We ran rev-vdW-DF2 on the band of the O-H stretch of weakly hydrogen-bonded OH bonded to Si (one mode per cell) at the reacting site after the step O-H* + Ir(MeCp)(chd) → O-Ir(chd)* + MeCpH (chd = 1,3-cyclohexadiene) on hydroxylated (101) face of α-cristobalite SiO2 with 4.9 OH nm⁻² present as single silanols (1.6 nm² surface cell) (remark: not checked against measurements; the product may have lower forms) and found that its I_IR per cell (E ⊥ surface) is 2.0 km/mol.